Compound; Symmetry; System; Theory; Remark; E_form [eV]
ordered In₀.₂Ga₀.₆Al₀.₂As; Cm; neutral Al(Ga) (site 2 of 3), 30-atom cell, from the pure elements; PBEsol+D3(BJ); doubtful: it includes the strain energy of another functional's geometry; -0.17